Simulation summary

(0001) face of hexagonal-phase La2O3 after hydroxylation, with OH at an areal density of 10.0 nm⁻², Zr atom (in C6H16N2Zr; bonded to 2 N, and to 3 O of the surface) of the adsorbed product of the step O-H* + O-Zr(NEtMe)3* → (O)2Zr(NEtMe)2* + HNEtMe (earlier: Zr(NEtMe)4 binds at O-H and loses NEtMe as HNEtMe), θ = 0.83 nm⁻² / r²SCAN+rVV10 (remark: one of several forms of this termination; the surface is metastable, as it has a lower form; the product may have lower forms) / minimum Zr–N bond length: 2.12 angstrom / Zr-N bond length (max): 2.21 angstrom / min. Zr-O bond length (to surface): 1.94 angstrom / max. Zr-O bond length (adsorbate-substrate): 2.26 angstrom / z − z(top heavy atom of the adsorbate-free surface): 1.0 angstrom